According to MACE-MPA-0 (machine-learned potential), tetragonal PtPdAu6 (P4/mmm, No. 123) ((001) biaxial strain, ε = +1.2%) has an energy relative to the unstrained structure of 1.431 meV per atom and a half-trace of the in-plane stress tensor (compression negative) of 1.052 GPa.